Computed values

| Compound | System | Theory | Remark | Ga 1s BE shift (initial state only) vs. mean Ga BE of the defect-free film [eV] | Initial-state Ga 1s core-level binding energy shift relative to the same atom in the defect-free structure [eV] |
|---|---|---|---|---|---|
| amorphous Ga-Zn-O with Ga:Zn = 1:2 | Ga atom (bonded to 4 O; 3.67 Å from the defect) at an O vacancy holding one H (charge -1; as H on metal; the missing O was bonded to 3 Ga; nearest metals Ga at 1.5 Å, Ga at 1.9 Å, Ga at 2.0 Å, Zn at 2.5 Å and Zn at 3.4 Å) | r2SCAN | not checked against measurements; a learned potential made the glass; it may ionize in a larger cell; metals trap two of the electrons, and in HSE06 such forms are almost never as stable as charge +1; without the cell's charged background, about 0.2 eV higher per unit of positive charge; with the core hole its sign may differ | -0.35 | -0.28 |
| amorphous Ga-Zn-O with Ga:Zn = 5:1 | Ga atom (bonded to 4 O; 3.46 Å from the defect) at an O vacancy (charge +2; the missing O was bonded to 2 Ga and 1 Zn; nearest metals Ga at 2.1 Å, Ga at 2.5 Å, Zn at 2.6 Å, Ga at 2.9 Å and Ga at 3.3 Å) | r2SCAN | not checked against measurements; a learned potential made the glass; includes a lasting rearrangement of the glass; without the cell's charged background, about 0.2 eV higher per unit of positive charge; with the core hole its sign may differ | 0.15 | 0.29 |
| In-Ga-Zn oxide (amorphous, 10:1:1 metal atomic ratio) | Ga atom (bonded to 5 O; 3.99 Å from the defect) at an O vacancy with one H 3.6 Å away (charge -1; as H on metal; the missing O was bonded to 3 In and 1 Zn; the metals nearest to the vacant site are In at 1.7 Å, In at 2.0 Å, In at 2.3 Å, In at 3.5 Å and In at 3.9 Å) | r2SCAN | not checked against measurements; a learned potential made the glass; it may ionize in a larger cell; metals trap two of the electrons, and in HSE06 such forms are almost never as stable as charge +1; without the cell's charged background, about 0.2 eV higher per unit of positive charge; with the core hole its sign may differ | 0.30 | 0.06 |
| amorphous In-Ga oxide (In:Ga = 1:5) | Ga atom (bonded to 4 O; to 5 O without the defect; 2.59 Å from the defect) at an O vacancy with one H 4.1 Å away (charge +1; as H on metal; the missing O was bonded to 3 Ga; the metals nearest to the vacant site are Ga at 2.2 Å, Ga at 2.6 Å, Ga at 2.9 Å, Ga at 3.1 Å and Ga at 3.1 Å) | r2SCAN | not checked against measurements; a learned potential made the glass; without the cell's charged background, about 0.2 eV higher per unit of positive charge; with the core hole its sign may differ | 0.07 | -0.03 |
| amorphous In-Ga-Zn oxide (In:Ga:Zn = 3:2:1) | Ga atom (bonded to 4 O; to 5 O without the defect; 2.36 Å from the defect) at an O vacancy holding two H (charge +2; as one H on metal and a hydroxyl; the missing O was bonded to 3 In and 1 Ga; nearest metals In at 2.1 Å, In at 2.2 Å, Ga at 2.4 Å, In at 2.4 Å and Ga at 3.7 Å) | r2SCAN | not checked against measurements; a learned potential made the glass; without the cell's charged background, about 0.2 eV higher per unit of positive charge; with the core hole its sign may differ | 0.22 | 0.24 |
| amorphous In-Ga-O with In:Ga = 1:1 | Ga atom (bonded to 5 O; to 4 O without the defect; 3.20 Å from the defect) at an O vacancy (charge +2; the missing O was bonded to 1 In and 2 Ga; nearest metals Ga at 1.8 Å, In at 1.9 Å, Ga at 2.9 Å, Ga at 3.2 Å and In at 3.7 Å) | r2SCAN | not checked against measurements; a learned potential made the glass; without the cell's charged background, about 0.2 eV higher per unit of positive charge; with the core hole its sign may differ | -0.06 | -0.03 |
| amorphous Ga2O3 | Ga atom (bonded to 4 O; 3.98 Å from the defect) at interstitial H (charge -1; as H on metal; nearest metals Ga at 1.6 Å, Ga at 2.0 Å, Ga at 3.1 Å, Ga at 3.6 Å and Ga at 3.6 Å) | r2SCAN | not checked against measurements; a learned potential made the glass; usually not the lowest form at this charge; without the cell's charged background, about 0.2 eV higher per unit of positive charge; with the core hole its sign may differ | -0.22 | 0.05 |
| amorphous In-Ga-O with In:Ga = 1:2 | Ga atom (bonded to 4 O and 1 H; to 4 O without the defect; 1.84 Å from the defect) at an O vacancy holding two H (charge 0; as two H on metals; the missing O was bonded to 3 Ga; nearest metals Ga at 1.9 Å, Ga at 2.3 Å, Ga at 2.7 Å, Ga at 3.0 Å and Ga at 3.3 Å) | r2SCAN | not checked against measurements; a learned potential made the glass; includes a lasting rearrangement of the glass; with the core hole its sign may differ | 0.04 | -0.11 |
| amorphous In-Ga-Zn oxide (In:Ga:Zn = 2:1:1) | Ga atom (bonded to 4 O; 2.45 Å from the defect) at interstitial H (charge +1; as a hydroxyl; nearest metals Ga at 2.4 Å, Ga at 2.6 Å, Ga at 2.8 Å, In at 3.1 Å and Zn at 3.1 Å) | r2SCAN | not checked against measurements; a learned potential made the glass; without the cell's charged background, about 0.2 eV higher per unit of positive charge; with the core hole its sign may differ | 0.09 | 0.06 |
| amorphous Ga-Zn-O with Ga:Zn = 2:1 | Ga atom (bonded to 4 O; 2.67 Å from the defect) at interstitial H (charge +1; as a hydroxyl; nearest metals Zn at 2.4 Å, Ga at 2.4 Å, Ga at 2.5 Å, Zn at 2.6 Å and Ga at 2.7 Å) | r2SCAN | not checked against measurements; a learned potential made the glass; without the cell's charged background, about 0.2 eV higher per unit of positive charge; with the core hole its sign may differ | -0.05 | 0.13 |
| amorphous Ga-Zn-O with Ga:Zn = 1:1 | Ga atom (bonded to 4 O; 3.59 Å from the defect) at interstitial H (charge -1; as a hydroxyl; nearest metals Ga at 2.5 Å, Zn at 2.6 Å, Zn at 2.7 Å, Ga at 2.7 Å and Ga at 3.6 Å) | r2SCAN | not checked against measurements; a learned potential made the glass; metals trap two of the electrons; includes a lasting rearrangement of the glass; without the cell's charged background, about 0.2 eV higher per unit of positive charge; with the core hole its sign may differ | 0.02 | 0.13 |
| In-Ga-Zn oxide (amorphous, 2:3:1 metal atomic ratio) | Ga atom (bonded to 5 O; 3.09 Å from the defect) at an O vacancy (charge +2; the missing O was bonded to 2 In and 1 Ga; nearest metals In at 2.1 Å, In at 2.4 Å, Ga at 2.8 Å, Ga at 3.1 Å and Zn at 3.3 Å) | r2SCAN | not checked against measurements; a learned potential made the glass; includes a lasting rearrangement of the glass; without the cell's charged background, about 0.2 eV higher per unit of positive charge; with the core hole its sign may differ | 0.06 | -0.15 |
| In-Ga-Zn oxide (amorphous, 1:3:2 metal atomic ratio) | Ga atom (with a share of the trapped electrons; neighbours O at 1.84, 1.90 and 2.18 Å; H at 1.84 Å; nearest metal Ga at 2.38 Å; 1.49 Å from the defect) at an O vacancy holding one H (charge -1; as H on metal; the missing O was bonded to 2 Ga and 1 Zn; nearest metals Ga at 1.5 Å, Ga at 1.7 Å, Zn at 2.3 Å, Ga at 3.2 Å and Ga at 3.3 Å) | r2SCAN | not checked against measurements; a learned potential made the glass; metals trap two of the electrons, and in HSE06 such forms are almost never as stable as charge +1; without the cell's charged background, about 0.2 eV higher per unit of positive charge; with the core hole its sign may differ | -0.04 | 0.14 |
| In-Ga-Zn oxide (amorphous, 1:2:1 metal atomic ratio) | Ga atom (bonded to 4 O; 3.66 Å from the defect) at an O vacancy holding one H (charge +1; as H on metal; the missing O was bonded to 2 Ga and 1 Zn; nearest metals Ga at 1.6 Å, Zn at 2.6 Å, Ga at 2.7 Å, Ga at 2.9 Å and Ga at 3.1 Å) | r2SCAN | not checked against measurements; a learned potential made the glass; without the cell's charged background, about 0.2 eV higher per unit of positive charge; with the core hole its sign may differ | 0.18 | -0.12 |
| amorphous InGaZnO4 cooled from the melt at 3 K/ps | Ga atom (bonded to 4 O; 3.26 Å from the defect) at interstitial H (charge -1; as a hydroxyl; nearest metals Ga at 2.4 Å, Ga at 2.4 Å, Zn at 2.6 Å, Ga at 3.2 Å and Ga at 3.3 Å) | r2SCAN | not checked against measurements; a learned potential made the glass; it may ionize in a larger cell; metals trap two of the electrons, and in HSE06 such forms are almost never as stable as charge +1; without the cell's charged background, about 0.2 eV higher per unit of positive charge; with the core hole its sign may differ | 0.22 | 0.04 |
| In-Ga-Zn oxide (amorphous, 5:1:6 metal atomic ratio) | Ga atom (bonded to 4 O; 2.71 Å from the defect) at interstitial H (charge +1; as a hydroxyl; nearest metals Zn at 2.4 Å, Zn at 2.4 Å, In at 2.6 Å, Ga at 2.7 Å and In at 2.9 Å) | r2SCAN | not checked against measurements; a learned potential made the glass; without the cell's charged background, about 0.2 eV higher per unit of positive charge; with the core hole its sign may differ | 0.15 | 0.18 |